Simulation summary

With r²SCAN+rVV10, we obtain for the band of the skeletal bend at N bonded to two C and Si (mixed with the rock of CH3 bonded to C; one mode per cell) at the reacting site after the step O-SiMe3* + SiH2(NEt2)2 → O-SiH2(NEt2)* + SiMe3(NEt2) (earlier: SiMe3(NMe2) binds at O-H and loses NMe2 as HNMe2) on hydroxylated α-cristobalite SiO2(101) (single silanols, 4.9 OH/nm²) (slab model with a cell area of 1.6 nm²) (remark: the product may have lower forms; less sure, as it couples to atoms that were held) a share of the named motion in the band of 61 %.
Calculations on TiI4 on clean monoclinic HfO2(-111) (coverage 0.76 × 10¹⁴ cm⁻², molecular state) with r²SCAN+rVV10 (remark: at best metastable, as a reacted form is lower in r2SCAN+rVV10) yield a net Bader charge on the adsorbate of -0.16 e and a vacuum level shift on adsorption of 0.34 eV.